Relaxed structures from a DFT study of the gas-phase ligand exchange IrCl3 + AlI3 → IrCl2I + AlClI2

They can include metastable forms and fragments. Learned potentials proposed many of the starting structures.

The products' complex (1 Al, 3 Cl, 3 I and 1 Ir atoms, triplet), relaxed in ωB97X-D3(BJ):
8
pbc="F F F"
Ir 0.292 -0.704 -0.873
Cl -0.35 2.348 2.803
Cl 0.967 -0.81 1.513
Cl -0.183 -0.53 -3.059
Al -0.143 1.034 1.211
I 0.415 -3.209 -0.935
I 1.202 1.816 -0.802
I -2.2 0.055 0.141

An intermediate (1 Al, 3 Cl, 3 I and 1 Ir atoms, triplet), relaxed in ωB97X-D3(BJ):
8
pbc="F F F"
Ir -0.559 -0.876 0.675
Cl -0.242 1.524 1.226
Cl -0.95 -3.01 0.119
Cl -0.383 -1.282 2.857
Al 0.479 1.222 -0.806
I -1.622 -0.003 -1.601
I 1.238 3.13 -2.098
I 2.039 -0.705 -0.372
